First-principles data

a single Zn adatom at a close-packed step of Cu(100) | r²SCAN+rVV10 | dNN(Cu) at the step foot: 2.44 Å | Bader atomic charge at the step foot: 0.18 e | magnitude of the Hirshfeld spin moment at the step's foot: 0.00 μ_B